Computed values

## LaCoAl [P21/c], (100) surface, 9.4 Å film
HSE06 results
DOS within ~0.2 eV of EF: 0.601 states/eV per atom

## rhombohedral RhPt2Zn [R-3m, No. 166], (11-20) face, film 9.6 angstroms in thickness
HISS results
DOS within ~0.2 eV of EF: 0.320 states/eV per atom
spin polarisation in the vicinity of the Fermi level: -27.43 %
maximum atom-resolved spin moment: 1.666 μB

## monoclinic La6Co2N [C2/m, No. 12], (010) face, film 5.7 angstroms in thickness
HSE06 results
DOS within ~0.2 eV of EF: 0.752 states/eV per atom

## FeCoNi3 [Cmcm], (110) surface, 13.8 Å film
LDA results
DOS within ~0.2 eV of EF: 1.088 states/eV per atom
spin polarisation in the vicinity of the Fermi level: -68.32 %
maximum atom-resolved spin moment: 2.890 μB